First-principles data

NiAu2CuSn2 (Immm), at 4 GPa
functional: MVS
theoretical VBM–CBM gap: 0.00 eV

InNi5 (C2/m)
functional: GGA-PBEsol
remark: without LO-TO splitting
highest-frequency Γ mode without LO–TO splitting: 291 cm^-1

Hf2NbC3 (P-3m1), -0.8% uniaxial strain along [0001]
functional: r²SCAN
DOS near EF (about ±0.2 eV): 0.247 states/eV per atom
strain energy: 1.049 meV atom⁻¹
uniaxial tensile stress (negative in compression): -3.707 GPa

Fe2MgPSi (I4mm)
functional: GGA-PBEsol
DOS near EF (about ±0.2 eV): 0.747 states/eV per atom
VRH shear modulus G: 63.96 GPa
VRH-averaged elastic modulus E: 169.2 GPa
second-order elastic constant C11: 263.6 GPa
second-order elastic constant C12: 117.8 GPa
second-order elastic constant C13: 102.4 GPa

AgAlF6K (C2)
functional: r²SCAN
formation energy per atom: -2.79 eV per atom

C3MoSi2 (P63mc)
functional: MS-PBEl
DOS near EF (about ±0.4 eV): 0.297 states/eV per atom

CaO4Sr3 (Pm-3m)
functional: SG4
volume per atom: 16.2 A^3/atom

Al2C2Nb (R-3m)
functional: HSE
lowest optical phonon frequency at Γ (imaginary shown as negative): 202.9 cm^-1

6H-SiC (P63mc), -0.5% biaxial strain in the (10-10) plane
functional: r²SCAN
theoretical Eg^dir: 3.526 eV
measured: unstrained SiC (3C, F-43m): smallest direct gap 5.8 eV (X5v-X1c critical point transition, assigned with band calculation, reflectivity)

As2NbSi2Zr (P4mm)
functional: MS1
volume per atom: 16.9 A^3/atom

LaInO3 (P63/mmc), -2% uniaxial strain along [11-20]
functional: r²SCAN
strain energy: 2.707 meV atom⁻¹
uniaxial tensile stress (negative in compression): -2.766 GPa

Br2F4GeRb2 (I4/mmm), +2.25% biaxial strain in the (100) plane, other dimensions held
functional: GGA-PBEsol
lowest optical phonon frequency at Γ (imaginary shown as negative): 41.80 cm^-1
direction-averaged optical dielectric constant: 2.306
mean long-wavelength refractive index: 1.519

As2CdP2Sr4Zn (Pm)
functional: HSE
formation energy per atom: -0.98 eV per atom

Pb4PdPt (P4/mmm)
functional: HSE
theoretical VBM–CBM gap: 0.00 eV

F4InLa (C2/c)
functional: r²SCAN
remark: without LO-TO splitting
highest-frequency Γ mode without LO–TO splitting: 480 cm^-1

AlInScY (P4mm)
functional: GGA-PBEsol
second-order elastic constant C13: 65.01 GPa
second-order elastic constant C33: 86.67 GPa
second-order elastic constant C44: 64.60 GPa
Voigt-Reuss-Hill Poisson ratio ν_VRH: 0.307